Simulation summary

## BeFLiO<sub>4</sub>S (C222<sub>1</sub>, #20)
HSE06 results
E<sub>f</sub>: -2.21 eV/atom

## Fr5Cu4O7(O2) (P1)
r2SCAN results
E<sub>f</sub>: -0.98 eV/atom

## MnFeAu2 (Fm-3m)
r2SCAN+rVV10 results
E<sub>f</sub>: -0.07 eV/atom

## F<sub>4</sub>FeIn<sub>2</sub> (I4/mmm, #139)
r2SCAN+U results
E<sub>f</sub>: -2.04 eV/atom

## CuHgSCl (P2/m)
r2SCAN results
E<sub>f</sub>: -0.50 eV/atom

## MnV2O5 (C2/c)
r2SCAN+U results
E<sub>f</sub>: -2.36 eV/atom

## chalcopyrite copper gallium sulfide
HSEsol results
E<sub>f</sub>: -0.76 eV/atom

## Mg<sub>2</sub>N<sub>3</sub>V (Cmcm, #63)
r2SCAN results
E<sub>f</sub>: -1.12 eV/atom

## LaRuSi<sub>3</sub> (I4mm, #107)
rev-vdW-DF2 results
E<sub>f</sub>: -0.71 eV/atom

## Cl<sub>4</sub>Cs<sub>2</sub>Yb (I4/mmm, #139)
r2SCAN+rVV10 results
E<sub>f</sub>: -2.53 eV/atom

## Sc3PbN (Pm-3m)
PBE results
E<sub>f</sub>: -1.04 eV/atom

## CuLuSe<sub>2</sub> (P2<sub>1</sub>/c, #14)
r2SCAN+rVV10 results
E<sub>f</sub>: -1.33 eV/atom

## tantalum dioxyfluoride (TaO<sub>2</sub>F) (Cmcm, #63)
r2SCAN+rVV10 results
E<sub>f</sub>: -3.21 eV/atom

## MgNi4As2 (P42/mnm)
r2SCAN results
E<sub>f</sub>: -0.32 eV/atom

## ordered CuTe<sub>0.5</sub>S<sub>1.5</sub> (Cc, #9)
PBE results
E<sub>f</sub>: -0.08 eV/atom

## half-Heusler CoNbSb
PBE results
E<sub>f</sub>: -0.21 eV/atom